Crystal & Space group & System & Theory & Result \\
\hline
tetragonal Sr2AlNbO6 & #123 & +0.75% axial strain in the [100] direction & r2SCAN meta-GGA & strain energy 0.584 meV atom⁻¹; uniaxial stress σ (positive in tension) 2.264 GPa \\
tetragonal NaAlTe2 & #140 & (001)-plane biaxial strain: -0.5% & PET-OMAD-S (machine-learned potential) & strain energy 0.214 meV atom⁻¹; average in-plane stress (σ_xx + σ_yy)/2 (tensile > 0) -0.186 GPa \\